First-principles data

We ran r2SCAN on V16AsSe15 in Cm, no. 8 and found that its density is 5.88 g/cc, its energy relative to the most stable decomposition products is 16 meV/atom and its cohesive energy is 4.63 eV/atom.
We ran r2SCAN on BaAl2O(BO3)2 in R32, no. 155 and found that its density is 3.02 g/cc, its energy relative to the most stable decomposition products is 18 meV/atom and its cohesive energy is 6.52 eV/atom.